Computed values

Q: What does r2SCAN molecular dynamics give for the recoil ejection of Br from the surface of Si(111) with one Si-H bond per outermost atom, of which 2.6 per nm² are converted to Si-Br (topmost Br, bonded to 1 surface Si atom, initial velocity along the outward normal, 1.15 nm² supercell, T = 0 K) (remark: this method missed its lab check on differences between elements' cohesive energies)?
A: The recoil ejection threshold is 4.68 eV and the recoil threshold energy normalised by the frozen-atom removal energy is 1.27.

Task: estimate the r2SCAN molecular dynamics result for the recoil ejection of H from the surface of α-quartz SiO2(10-10) with 7.6 vicinal silanols per nm² (topmost H, bonded to 1 surface O atom, initial velocity along the outward normal, 1.31 nm² supercell, T = 0 K) (remark: not checked against measurements).
Answer: recoil ejection threshold 7.49 eV and recoil threshold energy normalised by the frozen-atom removal energy 1.30